Calculations on VNb3 (space group Fm-3m) with OFR2 yield a calculated bandgap energy of 0.00 eV.
Calculations on tetragonal Ag<sub>3</sub>AuHf<sub>2</sub> (space group P4mm) with DFT-r2SCAN yield a heat of formation of -0.15 eV per atom.
With AM05, we obtain for La3Zn2Ga (space group P4/mmm) a density of states within about 0.2 eV of the Fermi energy of 1.103 states/eV per atom.
Calculations on AgBiOSe (space group P4/nmm) with DFT-r2SCAN yield a heat of formation of -0.71 eV per atom.
With DFT-PBEsol, we obtain for monoclinic HgZnMgO<sub>3</sub> (space group P2/m) (+1% strain applied along the [001] axis) an elastic strain energy of 0.310 meV per atom and a uniaxial tensile stress (negative in compression) of 0.895 GPa.
With rMS-RPBEl, we obtain for monoclinic MoMgSe<sub>4</sub> (space group C2/c) (biaxially strained by +3% in the (010) plane) a calculated bandgap energy of 0.16 eV.
Calculations on orthorhombic Pt (space group Cmcm) with DFT (LDA) yield a density of states within about 0.2 eV of the Fermi energy of 1.819 states/eV per atom, an average v<sub>F</sub> of 3.874 10⁵ m/s and a structural energy difference ΔE relative to the fcc phase of 63.39 meV per atom.
With HSE03+SOC, we obtain for monoclinic ZrSe<sub>3</sub> (space group P2<sub>1</sub>/m) (biaxially strained by +3% in the (001) plane) a calculated bandgap energy of 1.10 eV. Experiment gives unstrained ZrSe3 (ZrSe3 type, P21/m) an optical gap of 1.25 eV.
With DFT-PBEsol, we obtain for KPtF6 (space group R-3) a density of states within about 0.2 eV of the Fermi energy of 1.352 states/eV per atom, a polycrystalline shear modulus in the Voigt-Reuss-Hill approximation of 7.83 GPa, a Hill-averaged Young's modulus of 20.06 GPa, an elastic stiffness coefficient c<sub>11</sub> of 26.74 GPa, an elastic stiffness coefficient c<sub>12</sub> of 10.64 GPa and an elastic stiffness coefficient c<sub>13</sub> of 7.72 GPa.
With DFT (LDA), we obtain for rhombohedral AlIn<sub>3</sub>Sc<sub>3</sub>N<sub>7</sub> (space group R3m) (remark: doubtful: it includes the strain energy of another functional's geometry) a heat of formation of -1.17 eV per atom.
Calculations on tetragonal NbYO<sub>4</sub> (-1.5% strain applied along the [001] axis) with r²SCAN+D3(BJ) yield a lowest Γ-point phonon frequency excluding acoustic modes (imaginary reported as negative) of 115.1 cm^-1, an average ε<sub>∞</sub> of 4.479, a long-wavelength index of refraction (isotropic average) of 2.116 and a birefringence Δn (n<sub>e</sub> − n<sub>o</sub>) of -0.069.
Calculations on orthorhombic NbWCSi (space group Pmm2) (at the lattice parameters of WMoCSi) with LDA (VWN) yield a density of states within about 0.2 eV of the Fermi energy of 0.581 states/eV per atom and an average v<sub>F</sub> of 3.561 10⁵ m/s.
With PET-OMAD-S (machine-learned potential), we obtain for SrMgSi (space group Pnma) a compression modulus of 43 GPa.
With DFT-r2SCAN, we obtain for tetragonal V<sub>2</sub>TaTiGe<sub>2</sub> (space group P4mm) a lowest Γ-point phonon frequency excluding acoustic modes (imaginary reported as negative) of 89.33 cm^-1.
With DFT-r2SCAN, we obtain for rhombohedral Sc<sub>4</sub>Ca<sub>3</sub>O<sub>9</sub> (space group R3) (remark: doubtful) a m<sub>h</sub>* (harmonic average over directions) of 1.365 mₑ.
Calculations on SrCuO2 (space group P4/mmm) (on the lattice of CaCuO2) with DFT-PBEsol yield a lowest Γ-point phonon frequency excluding acoustic modes (imaginary reported as negative) of 154.7 cm^-1.